DFT results

Formula & Space group & Case & Method & Remark & Result \\
\hline
F4H8In3O8Tl & #2 & (1-11) face & r2SCAN+rVV10 & - & IE (semilocal DFT) 7.24 eV; χ (semilocal DFT) 4.67 eV \\
O23Se3U3V2 & #5 & - & r2SCAN+D4 & - & atomic volume 15.4 Å3/atom \\
Be2GeSiAs4 & Pc & interstitial H & the study of a defect (r2SCAN+rVV10, against HSE06's band edges) & - & ΔEf of the defect at midgap under optimal growth conditions for its formation 1.81 eV \\
O5SiSr3 & #130 & (201) face & r2SCAN+rVV10 & perhaps lowered by a distortion & specific surface energy 1.28 J m⁻² \\